Calculated properties

Crystal, System, Method, Remark, Result
"m-ZrO2 (001) slab in vacuum (P21/c, 6 cation layers)", "2×1 cell, bare, 1 Ta on Zr sites and 1 N on O sites per 54 Å² cell, dopants in the outermost cation layer", LDA on r2SCAN+rVV10 geometries, not checked against measurements, "dissolution energy of monoclinic TaON in the host, releasing monoclinic ZrO2 -0.026 eV per Ta; doping-induced change in the vacuum level difference (dopant-side surface minus opposite surface) -0.25 eV"
vacuum-separated Hf0.5Zr0.5O2 (101) slab containing 6 cation planes and constructed from the tetragonal structure (space group P42/nmc), "indexed on a 3.6 × 3.6 × 5.2 Å cell, Hf and Zr in alternate planes, bare, doped with 1 Ta for Hf and 1 N for O per 45 Å² cell, dopants in the second cation layer", LDA on r2SCAN+rVV10 geometries, not checked against measurements; the doped film is only metastable, "dissolution energy of monoclinic TaON in the host, releasing monoclinic HfO2 0.498 eV per Ta; doping-induced change in the vacuum level difference (dopant-side surface minus opposite surface) -1.02 eV"